First-principles data

HfO2 (Pca21), F on O's site next to Y on Hf's site by DFT-r2SCAN => complex binding energy (F<sub>O</sub>[+1] + Y<sub>Hf</sub>[0] → (F<sub>O</sub>-Y<sub>Hf</sub>)[+1], positive = bound) 0.27 eV, complex binding energy (F<sub>O</sub>[+1] + Y<sub>Hf</sub>[−1] → (F<sub>O</sub>-Y<sub>Hf</sub>)[0], positive = bound) 0.42 eV